{"compound": "α-WB", "space_group": "I41/amd", "system": "(105) surface", "method": "DFT (r2SCAN)", "WF [eV]": 5.0}
{"compound": "Ta2C3", "space_group": "#166", "system": "face: (0 0 1), rich: C", "method": "DFT (r2SCAN)", "surface energy of the most stable (001) termination in the C-rich limit [J m-2]": 1.64, "work function of the energetically preferred (001) termination in the carbon-rich limit [eV]": 5.64}
{"compound": "α-PbO2-type GeO2", "method": "DFT (r2SCAN)", "E_f [eV atom⁻¹]": -1.8, "observed": "GeO2 (amorphous): formation enthalpy = -128.4 kcal/mol (298 K)"}
{"compound": "BeCo23O24", "space_group": "#1", "method": "hybrid DFT (HSE06)", "remark": "the magnetic order is undecided", "total magnetic moment per atom [μB per atom]": 0.1}
{"compound": "LaVO3", "space_group": "Pnma", "method": "r2SCAN+U", "largest atomic magnetic moment [μ_B]": 1.47, "ferromagnetic stabilization energy relative to the lowest competing magnetic order [meV per magnetic atom]": -24.5, "observed": "ordered moment = 1.2 μB (for V)"}
{"compound": "TlLa15O24", "space_group": "#148", "system": "(10-11)-oriented surface", "method": "DFT (r2SCAN)", "E_surf [J m-2]": 0.8}
{"compound": "RbHfAsS", "space_group": "#11", "method": "DFT (r2SCAN)", "E_f [eV atom⁻¹]": -1.3}
{"compound": "AcAl3", "space_group": "P63/mmc", "method": "DFT (r2SCAN)", "computed band gap [eV]": 0.0}
{"compound": "AgHg2BS4", "space_group": "#31", "method": "an optimally tuned hybrid (PBE-based, with a spin-orbit correction)", "computed lowest direct band gap minus fundamental band gap from the optimally tuned hybrid [eV]": 0.00}
{"compound": "GaCl2F", "space_group": "#176", "method": "DFT (r2SCAN)", "effective mass of electrons [mₑ]": 0.74}
{"compound": "Ta2TeSe2", "space_group": "#11", "method": "DFT (r2SCAN)", "modulus of rigidity (G) [GPa]": 45, "E [GPa]": 112}
{"compound": "MgTiGe3O9", "space_group": "#2", "method": "DFT (r2SCAN)", "computed direct band gap [eV]": 3.35}
{"compound": "NaSnOF3", "space_group": "#14", "method": "hybrid DFT (HSE06)", "computed band gap [eV]": 4.5}
{"compound": "PbCd3Ti4O12", "space_group": "#148", "system": "(0001)-oriented surface", "method": "DFT (r2SCAN)", "VBM depth below vacuum [eV]": 5.4}
{"compound": "Zn13InAsS13", "space_group": "R3", "system": "(3-2-18) surface", "method": "DFT (r2SCAN)", "E_surf [J m-2]": 0.6}
{"compound": "Th2N2Po", "space_group": "#139", "method": "HSEsol", "E_f [eV atom⁻¹]": -2.0}